DFT results

| Formula | Case | Functional | Remark | In 1s XPS binding energy shift (initial-state approximation) referenced to the mean of all In sites in the defect-free film [eV] | ΔEB(In 1s, initial state) with respect to the same site in the defect-free cell [eV] |
|---|---|---|---|---|---|
| amorphous indium gallium zinc oxide with an atomic ratio of In:Ga:Zn = 10:1:1 | In atom (bonded to 5 O; 3.43 Å from the defect) at an O vacancy holding two H (charge 0; as two H on metals; the missing O was bonded to 2 Ga and 1 Zn; nearest metals Ga at 1.6 Å, Ga at 2.1 Å, Zn at 2.1 Å, Ga at 3.2 Å and In at 3.5 Å) | r2SCAN meta-GGA | not checked against measurements; a learned potential made the glass; includes a lasting rearrangement of the glass; with the core hole its sign may differ | 0.03 | 0.20 |
| amorphous InGaZnO₄ with a low mass density of 5.53 g cm⁻³ | In atom (bonded to 5 O; 3.78 Å from the defect) at interstitial H (charge +1; as a hydroxyl; nearest metals Zn at 2.4 Å, Ga at 2.7 Å, Zn at 2.8 Å, Ga at 2.8 Å and Zn at 2.9 Å) | r2SCAN meta-GGA | not checked against measurements; a learned potential made the glass; without the cell's charged background, about 0.2 eV higher per unit of positive charge; with the core hole its sign may differ | 0.13 | 0.18 |